Formula	Functional	Remark	Transition-state energy relative to the separately adsorbed reactants [eV]
surface reaction Rh(CH2CHCH2)2(ads) + O(ads) → Rh(CH2CHCH2)(CH2CHCH)(ads) + OH(ads) on Rh(211)	rev-vdW-DF2	this method missed its lab check	1.40